{"compound": "STe", "space_group": "P3_221", "method": "HSE", "computed E_g^dir [eV]": 1.46, "computed band gap including spin-orbit coupling [eV]": 1.19}
{"compound": "Be4S5SeZn2", "space_group": "Cm", "method": "HSE", "computed E_g^dir [eV]": 4.68}
{"compound": "HgK2PbTe4", "space_group": "I-42m", "method": "HSE", "computed E_g^dir [eV]": 0.56}
{"compound": "Ga2GeMgP4", "space_group": "I-4", "method": "r2SCAN+rVV10", "computed E_g^dir [eV]": 1.29}